Computed values

formula; space group; theory; result
Mn8CrW3; P3m1, #156; MACE-MPA-0 (machine-learned potential); E_f -0.10 eV atom⁻¹
CuCoRhTi; F-43m, #216; r2SCAN-L; volume 13.0 Å³/atom